[r2SCAN] Ca5In2P6 in Pbam, no. 55: average vibrational frequency of the calcium atoms = 168 cm-1, average vibrational frequency of the indium atoms = 123 cm-1, average vibrational frequency of the phosphorus atoms = 236 cm-1